When CaCdPH (P63mc) is calculated with HISS, the theoretical VBM–CBM gap is 2.19 eV.
We ran N12-SX on the (100) surface of In3Al2PAs4 (Imm2) (8.3 Å film) and found that its theoretical VBM–CBM gap is 1.74 eV.
When the Al5P3As2(010) surface (Cm) (7.8 Å film) is calculated with r²SCAN+D3(BJ), the theoretical VBM–CBM gap is 1.62 eV.
We ran HSE06 on the Y2Se3(0001) surface (R-3c) (9.6 Å film) and found that its theoretical VBM–CBM gap is 3.01 eV.
We ran HISS on the Hf4RuRh3(100) surface (I4/mmm) (11.3 Å film) and found that its theoretical VBM–CBM gap is 0.00 eV.
When Mn5Ni (P-62m) is calculated with HSE06, the theoretical VBM–CBM gap is 0.00 eV.
When PdAuSn8 (P2/c) is calculated with LDA, the theoretical VBM–CBM gap is 0.00 eV.
When SrGeF6 (R-3m) is calculated with HSEsol, the theoretical VBM–CBM gap is 8.13 eV.
When Fr2NiH3F (Fmm2) is calculated with HSE06, the theoretical VBM–CBM gap is 3.18 eV.
We ran PBEsol on the Ti2Ru(100) surface (I4/mmm) (4.6 Å film) and found that its theoretical VBM–CBM gap is 0.00 eV.
When the RhSn4(110) surface (I41/acd) (6.6 Å film) is calculated with PBEsol, the theoretical VBM–CBM gap is 0.00 eV.
We ran HSE06 on GaAlBAs3 (Pm) and found that its theoretical VBM–CBM gap is 1.23 eV.